{"formula": "RbBaBO₃", "sg": "C2/m", "xc": "OFR2", "remark": "doubtful", "harmonic mean of the directional hole effective masses [mₑ]": 3.779}
{"formula": "MgCd₄Se₅", "sg": "R3m", "xc": "HSE06", "heat of formation [eV per atom]": -0.89}
{"formula": "TlCl₂Br", "sg": "Cm", "case": "P = 3 GPa", "xc": "B1WC", "calculated bandgap [eV]": 2.86}
{"formula": "Ti₂WB₆", "sg": "R3̄m", "xc": "PBEsol", "bulk modulus K [GPa]": 297}
{"formula": "La₂Pd₂SnAs", "sg": "P6̄m2", "xc": "r2SCAN", "DOS within ~0.2 eV of E_F [states/eV per atom]": 0.469, "direction-averaged ω_p [eV]": 2.989, "intraband plasma energy for polarisation parallel to the basal plane [eV]": 3.490, "c-axis unscreened plasma energy [eV]": 1.563, "mean ρ_0 × λ over crystal directions [10⁻¹⁶ Ω m²]": 26.78, "bulk resistivity × MFP, basal plane [10⁻¹⁶ Ω m²]": 23.63}
{"formula": "FeRhSi₂", "sg": "P4/mmm", "xc": "LDA", "remark": "doubtful: it includes the strain energy of another functional's geometry", "heat of formation [eV per atom]": -0.55}
{"formula": "MnC₂N₂SeS", "sg": "Cm", "xc": "r2SCAN", "remark": "not the ground state", "electron band mass [mₑ]": 1.16}
{"formula": "WMoIrPt", "sg": "Pmmm", "xc": "HSE06", "volume per atom [Å³ per atom]": 14.8}